Calculated properties

According to DFT (r2SCAN), a Sc4Hf3ZrFe16(112) slab (space group Cmm2, #35) has a surface energy γ of 2.43 J/m2. At the DFT (r2SCAN) level, a TmRh2Ge2(105) slab (space group I4/mmm, #139) shows a surface energy γ of 1.33 J/m2. At the r2SCAN+rVV10 level, a SbAs7O20(011) slab (space group P1, #1) (remark: may be polar) shows a surface energy γ of 1.20 J/m2. According to DFT (r2SCAN), a HfTa2AlB4(10-14) slab (space group P63/mmc, #194) has a surface energy γ of 2.74 J/m2. At the DFT (r2SCAN) level, a CoNi7(331) slab (space group Fm-3m, #225) shows a surface energy γ of 2.47 J/m2. At the DFT (PBEsol) level, a discandium carbide(01-12) slab (space group P-3m1, #164) shows a surface energy γ of 1.28 J/m2. At the DFT (r2SCAN) level, a Ca5Ga19Si(130) slab (space group I4, #79) shows a surface energy γ of 0.74 J/m2. At the DFT (r2SCAN) level, a HfZn(01-12) slab (space group R-3m, #166) shows a surface energy γ of 1.92 J/m2. According to r2SCAN+rVV10, a SrSn2Bi(111) slab (space group P4/mmm, #123) has a surface energy γ of 0.48 J/m2. According to r2SCAN+rVV10, a MnIn23As7TeSe24(20-1) slab (space group Cm, #8) has a surface energy γ of 0.60 J/m2. At the DFT (r2SCAN) level, a Na3Ge5SbO14(10-11) slab (space group P321, #150) (remark: may be polar) shows a surface energy γ of 1.17 J/m2. According to DFT (r2SCAN), a magnesium germanium nitride(001) slab (space group I-42d, #122) (remark: may be polar) has a surface energy γ of 2.61 J/m2. According to DFT (LDA), the (10-10) surface of Ho3Er3Ta4B20 (space group P6/mmm) has a surface energy γ of 3.58 J/m2. According to DFT (LDA), a Zn24S23(010) slab (space group Pm, #6) has a surface energy γ of 0.53 J/m2. At the DFT (r2SCAN) level, an YOs3Be2Al6(20-21) slab (space group P6/mmm, #191) shows a surface energy γ of 1.59 J/m2. According to DFT (r2SCAN), a Lu2ReRu3(21-30) slab (space group P63/mmc, #194) has a surface energy γ of 2.36 J/m2. At the DFT (r2SCAN) level, a silver metaantimonate(101) slab (space group Pmma, #51) (remark: may be polar) shows a surface energy γ of 1.03 J/m2. According to DFT (r2SCAN), a Ca4NiAu7(01-1) slab (space group P1, #1) (spin polarisation off) has a surface energy γ of 0.74 J/m2. At the DFT (r2SCAN) level, a hexagonal gadolinium indate(11-20) slab shows a surface energy γ of 0.98 J/m2. At the DFT (r2SCAN) level, a Zr6Pd16Zn7(311) slab (space group Fm-3m, #225) shows a surface energy γ of 1.62 J/m2. According to r2SCAN+rVV10, a LiHg2InS4(120) slab (space group Pmn21, #31) has a surface energy γ of 0.37 J/m2. According to DFT (r2SCAN), a Ni3Ga3Ge2(10-14) slab (space group R3m, #160) (spin polarisation off) has a surface energy γ of 1.14 J/m2. At the DFT (r2SCAN) level, a LiBaLaMoO6(0001) slab (space group R3, #146) (remark: may be polar) shows a surface energy γ of 0.75 J/m2. According to r2SCAN+rVV10, the (100) surface of NaSiSe2 (space group P2/c) (remark: may be polar) has a surface energy γ of 0.70 J/m2. According to DFT (r2SCAN), the (100) surface of Ba4V2O8Te (space group Cc) (remark: may be polar) has a surface energy γ of 0.49 J/m2. According to DFT (r2SCAN), the (100) surface of Sr4GeP4 (space group P-43n) (remark: may be polar) has a surface energy γ of 0.60 J/m2. At the DFT (r2SCAN) level, the (10-11) surface of Y3Ag2Al7 (space group R-3m) shows a surface energy γ of 1.34 J/m2. At the r2SCAN+rVV10 level, the (11-20) surface of B4AsP3 (space group P3m1) shows a surface energy γ of 1.75 J/m2. According to DFT (r2SCAN), a Tb4MgNi(111) slab (space group F-43m, #216) (alternate slab termination, spin-restricted) has a surface energy γ of 1.13 J/m2. At the DFT (r2SCAN) level, a Mn4OsPd27(111) slab (space group Pm-3m, #221) shows a surface energy γ of 1.58 J/m2. At the r2SCAN+rVV10 level, the (11-21) surface of Cs3As (space group P63cm) (remark: may be polar) shows a surface energy γ of 0.26 J/m2. According to r2SCAN+rVV10, a CsTaWN4(0001) slab (space group P31m, #157) has a surface energy γ of 0.33 J/m2.